Calculated properties

1. TiSnS4 (space group P3m1, No. 156), -2.25% uniaxial strain along [11-20]: GW (G0W0@PBE) calculated smallest valence-to-conduction band gap at the same k-point 1.433 eV